Computed values

| formula | symmetry | system | method | remark | result |
|---|---|---|---|---|---|
| the reaction MoOCl4* → MoCl4* + O* on Mo(321) precovered with 10.8 NH per nm² | - | 1.11 nm² cell | optB88-vdW//rev-vdW-DF2 | the same calculation in rev-vdW-DF2 missed its lab check on clean surfaces' barriers; the layer rearranges into a higher form than its reference, and a lower one may exist; a pose with a barely broken bond is lower; an adsorbed state may be short-lived; only an estimate, as no saddle converged | activation barrier from the adsorbed reactant 0.62 eV |
| H_O in a-InWO (In:W = 5:1) | - | W-bound H in charge state +1, bond length 1.82 Å, min. H···O separation 2.30 Å | r2SCAN | a learned potential made the glass; this method's wavenumbers just missed their lab check | highest harmonic wavenumber of H 1497 cm-1; Bader charge of H -0.47 e |
| a single Ir adatom on Al(111) under 1.5% of biaxial compression | - | - | RPBE | not checked against measurements | hopping diffusion barrier in the easiest direction 0.198 eV; barrier for exchange with a surface atom 0.520 eV |
| gas-phase insertion TaH3Cp2 + GeH2 → TaH2(GeH3)Cp2 | - | - | r²SCAN-D4//ωB97X-D3(BJ) | the same calculation in ωB97M-V missed its lab check on activation energies | activation enthalpy at 298 K (from separated reactants, singlet path) -103.1 kJ/mol |
| one F atom on free-standing graphene with a divacancy rebuilt as three pentagons and three heptagons | - | - | r²SCAN+rVV10 | r2SCAN+rVV10 missed the one such barrier measured; bonds of the sheet break open | energy relative to the free atom (at the transition state for passing through) 1.34 eV; energy relative to ½ F2 (at the transition state for passing through) 2.18 eV; energy relative to an adatom on the pristine sheet (at the transition state for passing through) 2.85 eV |
| Al1 As4 In3 | No. 215 | point defect Pd_Al, chemically ordered alloy, growth conditions giving the lowest formation energy, Δμ(Pd) = -0.78 eV, Δμ(Al) = -1.06 eV with respect to elemental Pd and Al | r²SCAN+rVV10 with HSE06 band edges | not checked against measurements | formation energy with Fermi level at valence band top (charge +2) 1.92 eV; formation energy with Fermi level at valence band top (charge +1) 1.96 eV; formation energy with Fermi level at valence band top (charge 0) 2.28 eV; formation energy with Fermi level at valence band top (charge -1) 2.95 eV; formation energy with Fermi level at valence band top (charge -2) 4.09 eV; formation energy with Fermi level at valence band top (charge -3) 5.58 eV |
| Zn segregant at the O-terminated Cu(111)/SiO2(0001) coincidence interface (SiO2 as α-quartz) | - | lowest-energy site, one solute atom per 0.66 nm², 4:1 surface unit cell match, twist angle 0°, SiO2 strain 2.8% and 2.8% | r2SCAN | an idealized interface, with no sites tried inside the SiO2 | Bader charge of the Zn solute 1.02 e |
| clean W(110) surface | - | O atom (in C5H7O2; bonded to C, and to 3 W of the surface) of the adsorbed product of the step Cu(acac)2 → Cu(acac)* + acac*, adsorption density 0.88 nm⁻² | r²SCAN ΔSCF on r²SCAN+rVV10 geometries | its lab check passed, but had no case like this; the product may have lower forms | core-level O 1s binding energy (from the Fermi level, calibrated to one measured line) 532.12 eV |
| isolated Ti adatom at the B-type step (triangular microfacet) on Ir(111) | - | - | transition-state theory on RPBE with r²SCAN+rVV10's prefactor | the same calculation in r2SCAN+rVV10 missed its lab check on barriers | rate per path of hopping on the terrace (25 °C) 3.1e+06 s⁻¹; rate per path of hopping on the terrace (100 °C) 5.1e+07 s⁻¹; rate per path of hopping on the terrace (250 °C) 1.2e+09 s⁻¹; rate per path of hopping on the terrace (400 °C) 7.3e+09 s⁻¹ |
| gaseous W(CO)4(py) | - | name: tetracarbonyl(pyridine)tungsten | ωB97M-V//ωB97X-D3(BJ) | - | change in the cation's energy on relaxing from the neutral's geometry -0.26 eV; change in the anion's energy on relaxing from the neutral's geometry -0.30 eV |
| pristine (0001) facet of β-phase Si3N4 | - | surface Si atom (bonded to 3 N, and to C of the adsorbate; 0.3 Å below the adsorbate-free surface's top heavy atom) beside intact adsorbed SiMe4, adsorption density 0.67 nm⁻² | PBEsol ΔSCF on r²SCAN+rVV10 geometries | its lab check passed, but had no case like this; the surface is metastable, as it has a lower form; at best metastable, as a reacted form is lower | core-level Si 2p3/2 binding energy (from the vacuum level of the adsorbate-free surface, calibrated to one measured line) 106.75 eV; core-level Si 2p3/2 binding-energy shift (relative to the substrate's own line) 0.02 eV |
| monoclinic HfO2 | P21/c | Mg on Hf's site next to Ti on Hf's site, charge 0, atom: Mg with 7 O at 2.03 to 2.40 Å, part of the defect | PBEsol ΔSCF on r²SCAN geometries | such values missed their lab check, which had only other elements; the frozen core may make Mg's shifts 10 to 20% too large | core-level Mg 2p binding-energy shift (relative to Mg on Hf's site at charge -2) 0.54 eV |